DFT results

At the HSE06 on r²SCAN geometries level, an H atom (neighbours Ga at 1.63 Å (which has 3 O), Zn at 1.81 Å (3 O); nearest O at 2.84 and 2.85 Å) at an O vacancy holding two H (charge +2; as one H on metal and a hydroxyl; the missing O was bonded to 1 In, 1 Ga and 1 Zn; nearest metals Ga at 1.6 Å, Zn at 2.0 Å, Zn at 3.0 Å, In at 3.0 Å and In at 3.6 Å) in low-density a-InGaZnO<sub>4</sub> model with ρ = 5.24 g·cm⁻³ (remark: such values missed their lab check, which had only other elements; a learned potential made the glass) shows a C_Q (e²qQ/h) of ²H of 0.075 MHz and an EFG tensor asymmetry of 0.20.
According to LAK on r²SCAN geometries, an H atom (neighbours Ga at 1.56 Å (which has 3 O), Ga at 1.92 Å (4 O); nearest O at 2.20 and 2.56 Å) at an O vacancy holding two H (charge +2; as one H on metal and a hydroxyl; the missing O was bonded to 4 Ga; nearest metals Ga at 1.8 Å, Ga at 2.1 Å, Ga at 2.2 Å, Ga at 2.4 Å and Ga at 3.3 Å) in amorphous-phase Ga<sub>2</sub>O<sub>3</sub> (remark: such values missed their lab check, which had only other elements; a learned potential made the glass) has a C_Q (e²qQ/h) of ²H of 0.086 MHz and an EFG tensor asymmetry of 0.33.